First-principles data

an adlayer of CH3 on Mo/N-terminated β-Mo2N(001), 1.08 nm² cell | rev-vdW-DF2 (remark: not checked against measurements; the surface itself rearranges; at best metastable in rev-vdW-DF2; lies above a mixture of thinner and denser layers in rev-vdW-DF2) | adsorption energy per adsorbate averaged over the adlayer, 12.0 per square nanometre, negative if bound -1.31 eV